Formula	Space group	System	Functional	Result	lab value
scheelite-type LuVO4	-	at 300 K	DFT (r2SCAN)	phonon thermal conductivity 6.1 W/(m K); isotopically pure lattice thermal conductivity 6.1 W/(m K); lattice thermal conductivity κ_L for 100 nm grains 4.3 W/(m K); thermal diffusivity α (lattice only) 2.3 mm²/s; isochoric heat capacity per unit volume 2.71 MJ/(m³ K); heat-capacity-weighted anharmonic linewidth (% of frequency) 1.8	LuVO4 (I41/amd): thermal conductivity 8 W/(m K) (single crystal, along c, undoped, approximate literature average)
Cs2AgNbS4	Fddd	at 300 K	r²SCAN+rVV10	frequency ω at which the normalized cumulative κ_L of 100 nm grains reaches 50% 30 cm⁻¹; frequency ω at which the normalized cumulative κ_L of 100 nm grains reaches 90% 111 cm⁻¹	-
T2-MgAl2C2	-	-	DFT (r2SCAN)	ε_inf 7.27; phonon contribution to the static permittivity 12.9; refr. index 2.70; birefringence Δn 0.189; sub-gap reflectivity R 0.211; optical polarizability 9.20 Å³ per formula unit	-
rhombohedral RbErS2	R-3m	free carriers (electrons)	hybrid DFT (HSE06)	peak thermoelectric power factor per relaxation time at 300 K 12 ×10¹⁰ W/(m K² s); peak thermoelectric power factor per relaxation time at 600 K 33 ×10¹⁰ W/(m K² s); peak thermoelectric power factor per relaxation time at 900 K 60 ×10¹⁰ W/(m K² s)	-